r²SCAN predicts that IrTi$_{7}$ in Fm-3m has a volumetric mass density of 6.619 g/cc, a mean distance to the closest neighbouring atom of 2.860 Å, a cell parameter a of 8.088 Å and an average distance from the Ir site to its 12 nearest neighbors of 2.860 Å.

PBEsol predicts that Mg$_{2}$MoSe$_{5}$ in Cmcm (P = 15 GPa) has a volumetric mass density of 6.279 g/cc, a mean distance to the closest neighbouring atom of 2.445 Å and a mean distance between the Se site and its first-shell neighbors of 2.556 Å.

PBEsol gives Ti$_{2}$CoCu in I4/mmm a volumetric mass density of 6.805 g/cc, a mean distance to the closest neighbouring atom of 2.508 Å, a cell parameter a of 3.806 Å, a unit cell dimension c of 14.71 Å and an average distance from the Cu site to its 4 nearest neighbors of 2.557 Å.

PBEsol gives Y$_{2}$LuZn$_{6}$Al$_{6}$ in Fmmm a volumetric mass density of 5.683 g/cc, a mean distance to the closest neighbouring atom of 2.570 Å, a cell parameter a of 5.683 Å, a unit-cell edge length b of 10.93 Å, a unit cell dimension c of 17.06 Å and an average distance from the Lu site to its 16 nearest neighbors of 3.229 Å.

r²SCAN gives PtLi$_{7}$ in Fm-3m (biaxially strained by +3% in the (001) plane) a volumetric mass density of 3.251 g/cc, a distance from lithium to the furthest atom in its first coordination sphere of 2.882 Å and an ε$_{zz}$ (z normal to the (001) plane) of -5.276 %.

PBEsol gives La2Pt2Ag in Cmmm a volumetric mass density of 10.76 g/cc, a mean distance to the closest neighbouring atom of 2.819 Å, a cell parameter a of 4.236 Å, a unit-cell edge length b of 14.67 Å, a unit cell dimension c of 3.853 Å and an average distance from the Pt site to its 9 nearest neighbors of 2.967 Å.

r²SCAN gives Rb$_{3}$CrTe$_{4}$ in I-43m (biaxially strained by -0.5% in the (001) plane) a volumetric mass density of 4.091 g/cc, a mean distance to the closest neighbouring atom of 2.915 Å, a shortest Cr–X distance (X in the first shell) of 2.527 Å, a distance from chromium to the furthest atom in its first coordination sphere of 2.527 Å and an ε$_{zz}$ (z normal to the (001) plane) of 0.287 %.

PBEsol gives C$_{8}$H$_{28}$F$_{10}$N$_{4}$O$_{2}$Ti$_{2}$ in P2$_{1}$/c (P = 2.5 GPa) (remark: not the ground state) a volumetric mass density of 2.054 g/cc, a mean distance to the closest neighbouring atom of 1.230 Å, a shortest C–X distance (X in the first shell) of 1.096 Å, a distance from carbon to the furthest atom in its first coordination sphere of 1.101 Å and a dilatation ΔV/V of -12.68 %.

r²SCAN predicts that Ta$_{7}$V in Pmmm has a volumetric mass density of 15.58 g/cc, a mean distance to the closest neighbouring atom of 2.791 Å, a cell parameter a of 3.268 Å, a unit-cell edge length b of 4.646 Å, a unit cell dimension c of 9.247 Å and an average distance from the V site to its 8 nearest neighbors of 2.787 Å.

PBEsol predicts that Ti2Mn2Pt2AlGe in P-4m2 has a volumetric mass density of 10.67 g/cc, a mean distance to the closest neighbouring atom of 2.576 Å, a cell parameter a of 4.132 Å, a unit cell dimension c of 6.336 Å and an average distance from the Pt site to its 8 nearest neighbors of 2.604 Å.

r²SCAN gives MnIn$_{2}$ in P4/mmm (remark: doubtful) a volumetric mass density of 6.923 g/cc.

r²SCAN gives NiPt3Si8 in Pm-3m (+1.2% biaxial strain in the (110) plane) a volumetric mass density of 7.815 g/cc, a mean distance to the closest neighbouring atom of 2.408 Å, a shortest Ni–X distance (X in the first shell) of 2.381 Å, a distance from nickel to the furthest atom in its first coordination sphere of 2.382 Å and an ε$_{zz}$ (z normal to the (110) plane) of -1.600 %.

HSE06 gives LaAu$_{2}$ScO$_{4}$ in C2/m a volumetric mass density of 8.054 g/cc, a mean distance to the closest neighbouring atom of 2.070 Å, a cell parameter a of 12.15 Å, a unit-cell edge length b of 3.552 Å, a unit cell dimension c of 6.211 Å and a lattice parameter β (conventional cell) of 99.21 deg.

PBEsol gives Sn$_{3}$Zn$_{3}$Se$_{4}$Te$_{2}$ in P3m1 a volumetric mass density of 5.084 g/cc, a mean distance to the closest neighbouring atom of 2.602 Å, a cell parameter a of 4.066 Å, a unit cell dimension c of 25.62 Å and an average distance from the Sn site to its 4 nearest neighbors of 3.017 Å.

HSE06 gives Cd$_{2}$AlBiO$_{6}$ in R3 a volumetric mass density of 7.910 g/cc, a mean distance to the closest neighbouring atom of 2.004 Å, a cell parameter a of 5.444 Å, a unit cell dimension c of 13.66 Å and an average distance from the Al site to its 6 nearest neighbors of 1.940 Å.

r²SCAN gives FeCu2Al4 in R3m (R3m order with 75% unlike pairs) a volumetric mass density of 5.073 g/cc, a mean distance to the closest neighbouring atom of 2.440 Å, a cell parameter a of 4.076 Å and a unit cell dimension c of 39.71 Å.

r²SCAN predicts that MoW3Co8 in P-4m2 has a volumetric mass density of 12.58 g/cc, a mean distance to the closest neighbouring atom of 2.487 Å, a cell parameter a of 4.706 Å, a unit cell dimension c of 6.667 Å and an average distance from the Mo site to its 16 nearest neighbors of 2.792 Å.

r²SCAN gives Ca$_{2}$Rh in I4/mcm a volumetric mass density of 3.948 g/cc, a mean distance to the closest neighbouring atom of 2.999 Å, a cell parameter a of 7.007 Å, a unit cell dimension c of 6.273 Å and a minimum pair distance r$_{min}$ around Rh sites of 2.999 Å.

HSE06+D3 predicts that C8H24Ga2N2 in P21/c has a volumetric mass density of 1.489 g/cc, a mean distance to the closest neighbouring atom of 1.191 Å, a cell parameter a of 7.170 Å, a unit-cell edge length b of 12.80 Å, a unit cell dimension c of 7.004 Å and a lattice parameter β (conventional cell) of 93.79 deg.

r²SCAN predicts that V2Au3 in I4/mmm has a volumetric mass density of 14.62 g/cc, a mean distance to the closest neighbouring atom of 2.750 Å, a cell parameter a of 2.803 Å, a unit cell dimension c of 20.03 Å and an average distance from the V site to its 12 nearest neighbors of 2.779 Å.

HSE06 predicts that NiGeO$_{3}$ in R32 (ordering with R32 symmetry, 75% of pairs unlike) has a volumetric mass density of 6.272 g/cc and a mean distance to the closest neighbouring atom of 1.918 Å.

r²SCAN predicts that TaAu3 in Pm-3m has a volumetric mass density of 18.07 g/cc, a mean distance to the closest neighbouring atom of 2.927 Å, a cell parameter a of 4.139 Å and an average distance from the Au site to its 12 nearest neighbors of 2.927 Å.

HSE06 predicts that Cs$_{2}$MnF$_{4}$ in I4/mmm (remark: not the ground state) has a volumetric mass density of 4.659 g/cc, a mean distance to the closest neighbouring atom of 2.403 Å, a cell parameter a of 4.371 Å, a unit cell dimension c of 14.80 Å and a mean distance between the F site and its first-shell neighbors of 2.155 Å. As measured, Cs2MnF4 (I4/mmm) has a = 4.31, c = 14.63 Å (tetragonal, high-temperature form, X-ray powder diffraction).

r²SCAN predicts that LiNbIrAl in P-42m has a volumetric mass density of 8.973 g/cc, a mean distance to the closest neighbouring atom of 2.616 Å, a cell parameter a of 6.236 Å and a unit cell dimension c of 6.073 Å.